DFT results

r2SCAN run on Hf4Pd4TlInSb2 (I-4) finished: density = 11.15 g/cm³, mean distance to the nearest neighbour = 2.724 Å, lattice constant a = 6.318 Å, lattice constant c = 12.70 Å, mean distance from the Pd site to its 8 nearest neighbours = 2.741 Å
PET-MAD-S 1.6 (machine-learned potential) run on LaAgIn5 (P4/mmm) finished: formation energy = -0.37 eV/atom
EAM (force field) run on Au7Ni2 (P-31m) finished: shear modulus (Hill average) = 34.40 GPa, Young's modulus (Hill average) = 96.53 GPa, elastic constant C11 = 223.4 GPa, elastic constant C12 = 143.5 GPa, elastic constant C13 = 130.4 GPa, elastic constant C33 = 234.7 GPa
r2SCAN+rVV10 run on Zr3HfSe2Te6 (P2/m), +2.4% biaxial strain in the (010) plane finished: volume = 31.2 Å³/atom